Calculated properties

crystal & system & functional & C$_{Q}$(⁴³Ca) [MHz] & local spin population from Voronoi analysis [electrons] \\
\hline
baddeleyite-type HfO$_{2}$ & Ca$_{Hf}$–W$_{Hf}$ center, charge -2, spin 1, about C1 symmetry, nucleus: Ca with 7 O at 2.20 to 2.42 Å, part of the defect, 3.29 Å from the atom with the most spin & PBEsol on HSE06 geometries & -1.81 & 0.002 \\